| Formula | Space group | System | Theory | Remark | Smallest-magnitude principal component of the carbon-13 HFC tensor [MHz] | Intermediate-magnitude principal value of the ¹³C hyperfine tensor [MHz] | ¹³C hyperfine principal value A_zz (largest in magnitude) [MHz] | Part of the ¹³C hyperfine constant a_iso due to core-electron spin polarization [MHz] |
|---|---|---|---|---|---|---|---|---|
| 3C-SiC | F-43m | Au on Si's site, 3C polytype, charge -1, spin 1, about C3v symmetry, nucleus: C with 4 Si at 1.87 to 1.89 Å, 4.82 Å from the atom with the most spin, mean of 3 alike | HSE06 hybrid DFT | the ground state is unsure | 2.02 | 2.05 | 5.14 | -0.98 |